Within DFT-PBEsol, Tl3SbTe3 [R3m] (+6.75% shear strain between [0001] and [11-20]) (remark: doubtful) is found to have a shortest distance from Tl to its first shell of neighbours of 3.252 Å and a longest distance from Tl to its first shell of neighbours of 3.366 Å.

Within rev-vdW-DF2, Mo3 S4 Se4 Ta1 [No. 156] (-1% biaxial strain in the (0001) plane) is found to have a density of states within about 0.4 eV of the Fermi level of 0.221 states/eV per atom, an energy relative to the unstrained cell of 3.195 meV/atom and a mean in-plane stress, positive in tension of -2.422 GPa.